DFT results

Formula, Symmetry, Theory, Remark, Mixing energy relative to HfS₂ and TiS₂ in the P-3m1 structure [meV atom⁻¹]
ordered Hf₀.₅Ti₀.₅S₂, P2/m, WC, doubtful: it includes the strain energy of another functional's geometry, 19.91